DFT results

crystal; symmetry; system; method; remark; result
InGa2AlO6; Cm; neutral O vacancy (next to 1 Al and 2 Ga), 30-atom cell, from the pure elements; SevenNet-l3i5 (machine-learned potential); -; formation enthalpy 5.07 eV
Na3Sn; I4/mmm; indium atom occupying a tin lattice site, 1 out of 8; PBEsol; -; density of states within about 0.4 eV of the Fermi energy 0.399 states/eV per atom
TaNbCN; R3m; W substituting for Nb, 1 in 7; PET-OMat-S (machine-learned potential); -; substitution energy 1.78 eV
InGaSbBi; R3m; -; optB88-vdW; -; density of states within about 0.4 eV of the Fermi energy 0.113 states/eV per atom
YAl3P3N; Cm; -; PBE; -; "average bond length from N to its 2 closest atoms 1.911 Å; average bond length from P to its 2 closest atoms 2.387 Å"
Al2GaP2As(11-20) surface; P3m1; 3.9 Å thick; PBE0@PBE; -; CBM depth below vacuum 3.08 eV
Al2AsSb; P3m1; (11-20) surface, 4.2 Å film; HSEsol; -; calculated direct gap E_g,dir 2.455 eV
In7GaAsSb7; P1; neutral Ga-on-In antisite (site 3 of 7), 32-atom cell; HSE06; -; "calculated largest gap near E_F 0.212 eV; calculated electronic gap between occupied and empty levels 0.212 eV"
WMoTe4; P21/m; neutral interstitial hydrogen, relative to the pure elements, supercell of 24 atoms; rev-vdW-DF2; doubtful: it includes the strain energy of another functional's geometry; formation enthalpy 0.65 eV
BiSbSTe2; R3m; -; PET-OMAD-S+D3(BJ) (machine-learned potential); -; lowest ω_opt(Γ) (< 0 if imaginary) 47.71 cm⁻¹
CoNiGeSi(010) surface; Pmn21; 5.3 Å thick; PBE; doubtful: it includes the strain energy of another functional's geometry; γ_surf 1.90 J m⁻²
Al4Hf2C5; C2/m; boron atom occupying a carbon lattice site (next to 5 Al), 1 out of 15; PBEsol; -; "cell length a 5.748 Å; b-axis length 3.318 Å; c 13.81 Å; mean distance between the dopant and its 5 nearest neighbours 2.075 Å; atomic volume change ΔΩ/Ω_0 1.348 %"
Cd2HgZn2S5; R3m; -; Stillinger-Weber (force field); -; lowest ω_opt(Γ) (< 0 if imaginary) 44.86 cm⁻¹
Ca2PdCd; -; (010)-oriented slab, thickness ≈ 8 Å, indices referred to the ordered cell, Ba substituted for the outermost Ca; rVV10; doubtful; density of states within about 0.2 eV of the Fermi energy 0.747 states/eV per atom
Ga5As3Sb2(100) surface; C2; 14.1 Å thick; PET-OMAD-S+D3(BJ) (machine-learned potential); -; γ_surf 1.10 J m⁻²
PtPdTe4; P21/c; -; PBEsol; -; bulk modulus B_0 98 GPa